Computed values

## Ti-Ru-Ir compound Ti₈Ru₅Ir in P1, no. 1
DFT-r2SCAN results
mixing energy relative to Ti₄Ir₃ and Ti₄Ru₃ in the R3̄ structure: -23.63 meV atom⁻¹